Computed values

According to r2SCAN, the (211) surface of CaAg2Ga (space group Pnma) has a surface energy of 0.88 J/m2.